Computed values

Task: estimate the DFT (r2SCAN) result for ordered Cs<sub>2</sub>SnBr<sub>1.5</sub>Cl<sub>4.5</sub> in No. 99.
Answer: density 3.68 g/cm³, energy above competing phases 3 meV/atom and cohesive energy 3.09 eV/atom

Task: estimate the DFT (r2SCAN) result for NaTaSi<sub>2</sub>O<sub>7</sub> in No. 7.
Answer: density 4.13 g/cm³ and cohesive energy 6.43 eV/atom